DFT results

Q: What does MACE-MPA-0 (machine-learned potential) give for tetragonal Pd<sub>2</sub>CoIn [P4/mmm, tetragonal]?
A: The cell volume per atom is 15.7 Å³/atom.

Task: estimate the HSE06 hybrid DFT result for orthorhombic Ca<sub>2</sub>Pd<sub>2</sub>Zn [Immm, orthorhombic].
Answer: cell volume per atom 21.8 Å³/atom

Q: What does r2SCAN meta-GGA give for orthorhombic BaMg<sub>2</sub>LaFe [Imma, orthorhombic] (Imma ordering)?
A: The cell volume per atom is 28.1 Å³/atom.

Task: estimate the r2SCAN meta-GGA result for tetragonal Fe<sub>6</sub>Ga<sub>2</sub>N [P4/mmm, tetragonal] ((001) plane strained biaxially by +2.4%) (remark: doubtful).
Answer: cell volume per atom 11.8 Å³/atom